According to DFT-r2SCAN, an isolated sheet of PtZrSSe3 (remark: doubtful) has an electron affinity (EA) of 4.93 eV. According to DFT-r2SCAN, a sheet of GeBi2Te4 (+1% biaxial strain in its plane) (remark: doubtful) has an electron affinity (EA) of 4.36 eV. According to HSE06@PBE, an isolated sheet of WSeTe (uniaxial strain of +1% parallel to the shortest primitive vector) has an electron affinity (EA) of 3.11 eV. According to DFT-PBE, an isolated sheet of HfS2 (uniaxial strain of +2% parallel to the shortest primitive vector) has an electron affinity (EA) of 5.05 eV. According to DFT-r2SCAN, an isolated sheet of GeTe has an electron affinity (EA) of 3.42 eV. According to r2SCAN+D4, an isolated sheet of BePTe3 has an electron affinity (EA) of 4.48 eV. According to DFT-PBE, an isolated sheet of InS (strained +6% along both in-plane axes) has an electron affinity (EA) of 5.32 eV. At the PBE0@PBE level, an isolated sheet of ordered In0.5Ga0.5Se shows an electron affinity (EA) of 3.71 eV. At the DFT-r2SCAN level, an isolated sheet of ordered AlTe0.5Se0.5 (remark: doubtful) shows an electron affinity (EA) of 3.70 eV. According to r2SCAN+D3(BJ), a sheet of InGaS2 (remark: doubtful) has an electron affinity (EA) of 4.35 eV. At the rev-vdW-DF2 level, a sheet of GeYSbSe4 (on the lattice of GeBiSbSe4) shows an electron affinity (EA) of 4.90 eV. According to revPBE+D3(BJ), an isolated sheet of AgP2BiSe6 (remark: doubtful) has an electron affinity (EA) of 4.18 eV. According to HSE06@PBE, a sheet of Sb4Se3Te3 (+1.5% biaxial strain in its plane) (remark: doubtful) has an electron affinity (EA) of 4.29 eV. At the SCAN level, a sheet of GeSb2Se4 (remark: doubtful) shows an electron affinity (EA) of 4.74 eV. According to DFT-r2SCAN, an isolated sheet of SbBiSeTe2 (remark: doubtful) has an electron affinity (EA) of 4.44 eV. At the DFT (LDA) level, an isolated sheet of InBiSeTe2 (remark: doubtful) shows an electron affinity (EA) of 5.06 eV. At the HSE06@PBE level, an isolated sheet of BiSbS3 shows an electron affinity (EA) of 4.91 eV. At the DFT-r2SCAN level, an isolated sheet of Sn3CdO4 (lattice parameters set to PbSn3O4 values) (remark: doubtful) shows an electron affinity (EA) of 2.71 eV. At the DFT-PBE level, an isolated sheet of Sb2Se2Te (+2.25% in-plane uniaxial strain perpendicular to the shortest lattice vector, other dimensions fixed) shows an electron affinity (EA) of 4.94 eV. At the DFT-PBEsol level, an isolated sheet of InTe (lattice parameters set to InSe values) shows an electron affinity (EA) of 3.52 eV. At the MS2 level, an isolated sheet of ordered Sn0.5Ge0.5SSe shows an electron affinity (EA) of 5.59 eV. At the DFT-PBEsol level, a sheet of PtAsF (+0.75% uniaxial strain in its plane, at right angles to a shortest lattice vector) (remark: doubtful) shows an electron affinity (EA) of 4.22 eV. According to DFT-PBEsol, an isolated sheet of WZnO4 (strained +1% along both in-plane axes) has an electron affinity (EA) of 4.18 eV. According to DFT-HSE06, an isolated sheet of ordered In0.5Ga0.5S0.5Se0.5 has an electron affinity (EA) of 4.34 eV.